Computed values

aqueous Si-O bond scission in Si(NH₂)₂(OH)-OSiH₃, a silicon oxynitride cluster, by HF in the presence of H₃PO₄, 3 additional explicit water molecules, 1 M preassociated etchant, associative pathway by ωB97M-V/SMD//B3LYP-D4 (remark: this method missed its lab check) → electronic energy ΔE of transition state 4 (H transfer) with respect to the free reactants -164.5 kJ/mol, E(adduct INT4) − E(separated reactants) -167.2 kJ/mol, fifth transition-state electronic energy relative to separated reactants (H-transfer step) -157.3 kJ/mol, fifth-intermediate (adduct) electronic energy referenced to the reactants at infinite separation -158.2 kJ/mol, SCF energy of TS6 relative to the separated reactants, Si-O bond rupture -137.8 kJ/mol, electronic energy of the exit-channel complex relative to the separated-reactant asymptote -160.4 kJ/mol